First-principles data

W3S5Te (space group Cm), sheet, 2 layers
functional: DFT (LDA)
remark: doubtful
ionisation energy: 4.34 eV

cadmium iodide (CdI₂) (space group R3̄m), two-dimensional (2D) nanosheet, 1L
functional: PBE+D3(BJ)
ionisation energy: 6.28 eV

W₃S₅Se (space group Cm), two-dimensional (2D) nanosheet, N = 2 layers
functional: r2SCAN+D3(BJ)
remark: doubtful
ionisation energy: 5.08 eV

chalcopyrite magnesium silicon nitride (space group I4̄2d), (110) facet, 8.2 Å thick film
functional: DFT (PBE)
ionisation energy: 5.29 eV

γ-TaNO, (001) facet, 12.9 Å thick film
functional: DFT (PBE)
ionisation energy: 6.04 eV

GaAlN2 (space group P3m1), (11-20) surface, 9.4 Å film
functional: PBE+D3
ionisation energy: 5.80 eV

MoSSe (space group C2/m), sheet, 1 layer
functional: HSE06@PBE
ionisation energy: 5.68 eV

BiCuSeO (space group P4/nmm), (100) facet, 3.9 Å thick film
functional: DFT (LDA)
ionisation energy: 4.12 eV

In₂AlPAs₂ (space group Imm2), (010) facet, 18.7 Å thick film
functional: HSE06@PBE
ionisation energy: 5.29 eV

zinc-blende Si₀.₅Ge₀.₅, (110) facet, 6.0 Å slab, dangling bonds saturated with H
functional: DFT (r2SCAN)
ionisation energy: 4.91 eV

indium antimonide (InSb), (110) facet, 9.1 Å thick film
functional: DFT (PBE)
ionisation energy: 4.48 eV
experiment: ionisation energy 4.77 eV (single crystal, (110) face, 300 K, p-type, 5e14 cm-3, photoelectric emission)

tantalum niobium molybdenum oxide TaNbMo₂O₁₁ (space group R3m), two-dimensional (2D) nanosheet, 1L
functional: DFT (LDA)
remark: doubtful
ionisation energy: 8.70 eV

ZnSnN2 (space group R3m), (11-20) surface, 6.8 Å film
functional: DFT (PBE)
ionisation energy: 5.21 eV

Ge₃H, two-dimensional (2D) nanosheet, outermost H replaced by F
functional: hybrid DFT (HSE06)
ionisation energy: 7.67 eV

orthorhombic silver indium sulfide, (110) facet, 10.6 Å thick film
functional: DFT (PBEsol)
ionisation energy: 5.87 eV

ordered Sn₀.₅Si₀.₅O₂ (space group Cmmm), (010) facet, 12.9 Å thick film
functional: PBE0@PBE
ionisation energy: 9.00 eV

scandium aluminum nitride Sc₂AlN₃ (space group Immm), (010) facet, 8.9 Å thick film
functional: DFT (PBEsol)
ionisation energy: 3.91 eV

germanium dioxide (GeO₂), (0001) slab, approx. thickness 10 Å, Se instead of the outermost O
functional: DFT (PBEsol)
ionisation energy: 5.44 eV

NaGe₂N₃ (space group Cmc2₁), (110) facet, 15.1 Å thick film
functional: r2SCAN+rVV10
ionisation energy: 4.85 eV

R-niobium pentoxide (space group C2/m), (110) facet, 7.3 Å thick film
functional: LAK
ionisation energy: 7.10 eV
experiment: Nb2O5 (phase not stated): ionisation energy 7.79 eV

c-boron nitride, (110) facet, 3.8 Å thick film
functional: MS2
ionisation energy: 6.39 eV

ScGeSbTe₄ (space group R3m), two-dimensional (2D) nanosheet, N = 2 layers
functional: rSCAN
remark: doubtful
ionisation energy: 4.76 eV

hexagonal sodium antimonide, (0001) facet, 14.3 Å thick film
functional: DFT (r2SCAN)
ionisation energy: 2.88 eV
experiment: Na3Sb (P63/mmc): ionisation energy 3.1 eV (film, effective photoemission threshold of photocathode)

niobium molybdenum rhenium sulfide NbMoReS₆ (space group Cm), two-dimensional (2D) nanosheet, N = 2 layers
functional: r2SCAN+D3(BJ)-ATM
remark: doubtful
ionisation energy: 5.52 eV